Calculated properties

r2SCAN+rVV10 run on bare Mo(110), surface Mo atom (bonded to 10 Mo, and to C of the adsorbate; level with the adsorbate-free surface's top heavy atom) beside intact adsorbed Ta(NMe2)5, coverage 0.89 per nm² (remark: partly dissociated, with a bond stretched by over 18%; at best metastable, as a reacted form is lower) finished: minimum bond distance r_min(Mo–Mo) = 2.65 Å, max. Mo-Mo bond distance = 3.17 Å, Mo–C bond length to the adsorbate = 2.61 Å